First-principles data

beta-Sn-type InSb, Sn dopant on a Sb site, -0.8% equibiaxial strain parallel to (001), Sn doping level 6.25% by DFT-PBE (remark: doubtful: the k-mesh, or the interpolation on it, may be too coarse) -> density of states within about 0.4 eV of the Fermi energy 0.426 states/eV per atom
MoNbSSe3 [P3m1, No. 156], neutral S vacancy, periodic cell with 24 atoms by GFN1-xTB (tight binding) (remark: doubtful: it relaxed to a cell whose proportions differ from the given one's by over 8%) -> density of states within about 0.4 eV of the Fermi energy 0.479 states/eV per atom